Calculated properties

formula  symmetry  system  method  result
super-Cmcm indium antimonide  -  (021)-oriented surface  r²SCAN+rVV10  surface energy 0.48 J/m²
Al27As26N  P1  -  the study of doping limits (r²SCAN, against HSE06's band edges)  n-type doping limit below the conduction-band bottom -0.35 eV; p-type doping limit above the valence-band top -0.29 eV
CsCaBr3 (cesium calcium bromide)  Pnma, no. 62  (210)-oriented surface  r²SCAN+rVV10  ionization energy 6.20 eV
BiScO4  P2/c, no. 13  -  r²SCAN+rVV10  elongation of the equilibrium shape 1.02; flatness of the equilibrium shape 1.1; share of the equilibrium shape on its main form of face 27 %; mean surface energy of the equilibrium shape 1.29 J/m²; formation energy of a 5 nm particle -2.077 eV per atom; sphericity of the equilibrium shape 0.938
AgZnGaTe3  C2221, no. 20  -  HSE06  magnetic moment 0.00 μB per atom
Li4Sr3La5O12  Pm  -  r²SCAN+rVV10  formation energy -3.08 eV per atom
Ba3CaTi4O12  I4mm  (310) surface  r²SCAN+rVV10  semilocal electron affinity 3.48 eV; semilocal ionisation energy 5.82 eV
Mg8ZnN6  P63/mcm  Sn on N's site  r²SCAN, against HSE06's band edges  defect's donor level, below the conduction-band bottom 0.89 eV; defect's acceptor level, above the valence-band top 1.71 eV; defect's deepest level, from the nearer band edge 0.89 eV